First-principles data

| crystal | space group | system | method | density of states within about 0.4 eV of the Fermi level [states/eV per atom] |
|---|---|---|---|---|
| Zr3Ti4N7 | Immm | biaxially strained by -2% in the (100) plane | PBEsol | 0.373 |